DFT results

We ran HSE06 on SrCa5S6 in C2/m and found that its calculated smallest valence-to-conduction band gap at the same k-point is 4.052 eV and its directionally averaged hole effective mass (harmonic mean) is 0.502 m_e.

We ran GW (G0W0 from HSE06) on trigonal In₄Ga₂P₃As₃ in #156 (at p = 2 GPa) and found that its calculated smallest valence-to-conduction band gap at the same k-point is 1.140 eV.

When trigonal KNaHfF₆ in #149 is calculated with DD-PBE0, the calculated smallest valence-to-conduction band gap at the same k-point is 13.65 eV.

When ScGaAl2N4 in P2/m is calculated with HSE06, the calculated smallest valence-to-conduction band gap at the same k-point is 3.136 eV.

We ran B3LYP on orthorhombic PNbO₄ in #63 and found that its calculated smallest valence-to-conduction band gap at the same k-point is 3.871 eV.

When monoclinic GaSBr in #12 (using the AlSBr cell parameters) is calculated with HSE06+D3, the calculated smallest valence-to-conduction band gap at the same k-point is 3.567 eV.

We ran SCAN+rVV10 on Sn2ZrSiO6 in R3 and found that its calculated smallest valence-to-conduction band gap at the same k-point is 3.187 eV.

We ran PBEsol on monoclinic RbNaMgO₂ in #15 and found that its calculated smallest valence-to-conduction band gap at the same k-point is 2.690 eV.

We ran LDA+U on pyrite-type zinc dioxide and found that its calculated smallest valence-to-conduction band gap at the same k-point is 3.125 eV.

When cubic Cd₃ZnS₄ in #215 (at p = 6 GPa) is calculated with MS2, the calculated smallest valence-to-conduction band gap at the same k-point is 1.766 eV.

We ran HSE06 on rhombohedral Sn₃NO₄F₃ in #146 (remark: doubtful: two programs disagree under PBEsol) and found that its calculated smallest valence-to-conduction band gap at the same k-point is 3.084 eV.

When SrB2HfO6 in R-3c (on the lattice of BaB2HfO6) is calculated with HSE06, the calculated smallest valence-to-conduction band gap at the same k-point is 6.720 eV.

We ran RS-DDH on trigonal ScInAlN₃ in #156 ((0001) biaxial strain, ε = +2%) and found that its calculated smallest valence-to-conduction band gap at the same k-point is 3.122 eV.

When Cs3Nb2BiO9 in P-3m1 is calculated with B3PW91, the calculated smallest valence-to-conduction band gap at the same k-point is 2.034 eV.

When α-GeTe in R3m (+2.25% shear strain between [0001] and [1-100]) is calculated with optB88-vdW, the calculated smallest valence-to-conduction band gap at the same k-point is 0.964 eV.

When Si4GeSn3 in P2 is calculated with HSE12s (remark: doubtful), the calculated smallest valence-to-conduction band gap at the same k-point is 0.242 eV.

When orthorhombic cadmium selenate in #31 is calculated with r²SCAN+rVV10, the calculated smallest valence-to-conduction band gap at the same k-point is 3.056 eV.

We ran PBE0 on LiZrPdGa in F-43m and found that its calculated smallest valence-to-conduction band gap at the same k-point is 2.278 eV.

When trigonal Al₃P₂As in #156 is calculated with PBEsol, the calculated smallest valence-to-conduction band gap at the same k-point is 2.347 eV.

We ran vdW-DF3-opt1 on In2AlSb3 in Cmc21 (remark: doubtful: the gap is so narrow that the bands may be crossed or inverted) and found that its calculated smallest valence-to-conduction band gap at the same k-point is 0.123 eV.

We ran HSE06 on monoclinic CsRb₃I₈ in #8 and found that its calculated smallest valence-to-conduction band gap at the same k-point is 1.756 eV.

When orthorhombic Y₂ScInN₄ in #65 (at p = 8 GPa) is calculated with HSE06, the calculated smallest valence-to-conduction band gap at the same k-point is 1.868 eV.

When rhombohedral Mg₂AsH in #166 (using the Mg₂PH cell parameters) is calculated with HSE12, the calculated smallest valence-to-conduction band gap at the same k-point is 3.561 eV.

When monoclinic Te₄Sb₃AsBr₄ in #8 is calculated with DSH, the calculated smallest valence-to-conduction band gap at the same k-point is 1.237 eV.

When Cu2Al2SeS3 in C2 (+2% uniaxial strain along [010]) is calculated with PBEsol, the calculated smallest valence-to-conduction band gap at the same k-point is 1.446 eV.

When rhombohedral zinc monosulfide in #160 ((0001) biaxial strain, ε = +4.5%) is calculated with PBEsol, the calculated smallest valence-to-conduction band gap at the same k-point is 1.687 eV. Experimentally, unstrained ZnS (cubic, F-43m) has a band gap of 3.67 eV (298 K).

When Cd2SeTe in R3m is calculated with HSE06, the calculated smallest valence-to-conduction band gap at the same k-point is 1.037 eV.

We ran HSE06 on Ga2Al3P3As2 in R3m (+0.5% biaxial strain in the (0001) plane) and found that its calculated smallest valence-to-conduction band gap at the same k-point is 2.195 eV.

When Sr2LuPO6 in Fm-3m is calculated with HSE06, the calculated smallest valence-to-conduction band gap at the same k-point is 6.711 eV.

We ran LDA on tetragonal Tl₂HgSiSe₄ in #121 and found that its calculated smallest valence-to-conduction band gap at the same k-point is 0.764 eV.

We ran PBEsol on Zr2N2S in P-3m1 (-2.4% uniaxial strain along [0001]) and found that its calculated smallest valence-to-conduction band gap at the same k-point is 1.489 eV.

When orthorhombic YGaAl₃N₅ in #44 is calculated with r2SCAN, the calculated smallest valence-to-conduction band gap at the same k-point is 2.599 eV.